Simulation summary

r2SCAN+D3(BJ) run on Ca5 P2 Sb1 in #140 finished: DOS within ~0.4 eV of EF = 0.272 states/eV per atom
DFT-HSE06 run on Pb2 Se1 Sr1 Te2 in #5 finished: ρ_calc = 6.855 g/cm^3, mean nearest-neighbour (NN) spacing = 3.160 angstrom, unit-cell edge length a = 7.907 angstrom, cell parameter along the b axis = 13.75 angstrom, c-axis lattice parameter = 7.893 angstrom, ∠(a, c) of the conventional cell = 109.2 deg
DFT-r2SCAN run on Ag1 In2 Sn2 in #107, neutral In_Ag center, 25-atom cell finished: DOS within ~0.4 eV of EF = 0.457 states/eV per atom
optB88-vdW run on In2 Se4 Sn1 Y1 in #10, Bi_Sn center, 1 in 4 finished: DOS within ~0.4 eV of EF = 0.244 states/eV per atom